1. 4H-SiC(0001), with one OH on each top Si atom, reaction O-H* + MoF6 → O-MoF5* + HF, 0.98 nm² cell, gas at 10 Pa: transition-state theory on optB88-vdW//r2SCAN+rVV10 (remark: r2SCAN+rVV10 missed its lab check on sticking probabilities; a higher saddle may lie on the way; on the hexagonally stacked one of this polytype's two terraces) log10 of the rate constant of the reverse reaction in s⁻¹ at 250 °C 8.0, log10 of the reaction probability at 250 °C -5.0
2. α-cristobalite SiO2(101) terminated by 4.9 non-geminal single silanol groups per nm², reaction O-SiH3* + H2O2 → O-SiH2(OOH)* + H2 (co-reactant's ligand exchange; following O-H* + SiH3(NiPr2) → O-SiH3* + HNiPr2; the grafted Si is bonded to one O of the surface), 1.63 nm² slab cell: transition-state theory on RPBE//r2SCAN+rVV10 (remark: r2SCAN+rVV10 missed its lab check on barriers; a lower path may exist) log10 of the gas-surface reaction rate in s⁻¹ per free site at a reactant gas pressure of 1 Torr and 100 °C -14.6, log10 of the gas-surface reaction rate in s⁻¹ per free site at a reactant gas pressure of 1 Torr and 200 °C -11.6, log10 of the gas-surface reaction rate in s⁻¹ per free site at a reactant gas pressure of 1 Torr and 300 °C -9.7, log10 of the gas-surface reaction rate in s⁻¹ per free site at a reactant gas pressure of 1 Torr and 400 °C -8.3, log10 of the rate coefficient in s⁻¹ for crossing the barrier out of the adsorbed state at 100 °C -6.8, log10 of the rate coefficient in s⁻¹ for crossing the barrier out of the adsorbed state at 200 °C -3.1